Calculated properties

At the PET-OMat-S (machine-learned potential) level, CoRuAs (P4/nmm) shows a wavenumber of the lowest-lying optical phonon at the Brillouin zone centre (negative if imaginary) of 119.4 cm^-1.

At the SevenNet-0 (machine-learned potential) level, HgZnSTe (P3m1) (at 1.5 GPa) shows a wavenumber of the lowest-lying optical phonon at the Brillouin zone centre (negative if imaginary) of 27.73 cm^-1.

According to PET-OMat-S (machine-learned potential), BiLiCs2Br6 (P4/mmm) (lattice parameters set to Cs2LiBiI6 values) has a wavenumber of the lowest-lying optical phonon at the Brillouin zone centre (negative if imaginary) of -183.4 cm^-1.

According to PBEsol, rock-salt silver(I) chloride (Fm-3m) (uniaxial strain ε = +1.5% along [110]) has a wavenumber of the lowest-lying optical phonon at the Brillouin zone centre (negative if imaginary) of 110.0 cm^-1, an average ε∞ of 5.468 and a directionally averaged long-wavelength refractive index of 2.338. When unstrained AgCl (Fm-3m) is measured, the electronic permittivity is 4 (table mostly at 300 K) and the refractive index is 2 (infrared).